Q: What does HSE06 hybrid DFT give for K2AgCl4 (space group No. 123)?
A: The calculated least direct gap is 1.69 eV.

Task: estimate the r2SCAN+rVV10 result for CrPS3 (space group Pnma).
Answer: calculated least direct gap 0.69 eV

Q: What does HSE06 hybrid DFT give for FePaSi2O8 (space group I-4m2)?
A: The calculated least direct gap is 3.44 eV and the calculated band gap with spin-orbit coupling is 3.32 eV.

Task: estimate the r2SCAN meta-GGA result for BiCrPaO6 (space group No. 163).
Answer: calculated least direct gap 0.60 eV and calculated band gap with spin-orbit coupling 0.50 eV

Q: What does r2SCAN+rVV10 give for KGdHgS3 (space group No. 63)?
A: The calculated least direct gap is 2.18 eV and the calculated band gap with spin-orbit coupling is 2.16 eV.

Task: estimate the HSE06 hybrid DFT result for FrTlNiF6 (space group No. 74).
Answer: calculated least direct gap 3.11 eV and calculated band gap with spin-orbit coupling 3.06 eV

Task: estimate the HSE06 hybrid DFT result for Rb5PuO6 (space group No. 12).
Answer: calculated least direct gap 3.48 eV

Task: estimate the HSE06 hybrid DFT result for Ca4As2Se (space group Fd-3m).
Answer: calculated least direct gap 1.72 eV and calculated band gap with spin-orbit coupling 1.67 eV

Q: What does HSE06 hybrid DFT give for Cs3Rb2OsO6 (space group C2/m)?
A: The calculated least direct gap is 1.38 eV.

Q: What does HSE06 hybrid DFT give for Fe2HBr8 (space group No. 12)?
A: The calculated least direct gap is 0.35 eV.

Task: estimate the HSE06 hybrid DFT result for Rb2TlNbS4 (space group No. 82).
Answer: calculated least direct gap 2.51 eV, calculated band gap with spin-orbit coupling 2.22 eV and calculated least direct gap with spin-orbit coupling 2.44 eV

Task: estimate the HSE06 hybrid DFT result for LiZn2F5 (space group Cmcm).
Answer: calculated least direct gap 6.92 eV and calculated band gap with spin-orbit coupling 6.59 eV

Q: What does HSE06 hybrid DFT give for CaPb3Cl4F4 (space group No. 99)?
A: The calculated least direct gap is 4.93 eV, the calculated band gap with spin-orbit coupling is 4.41 eV and the calculated least direct gap with spin-orbit coupling is 4.57 eV.

Q: What does HSE06 hybrid DFT give for Rb2RuOs3O12 (space group No. 166)?
A: The calculated least direct gap is 0.39 eV.

Q: What does HSE06 hybrid DFT give for TlPu2F8 (space group No. 12)?
A: The calculated least direct gap is 0.37 eV.

Q: What does HSE06 hybrid DFT give for Fe2RuBr8 (space group No. 12)?
A: The calculated least direct gap is 1.51 eV.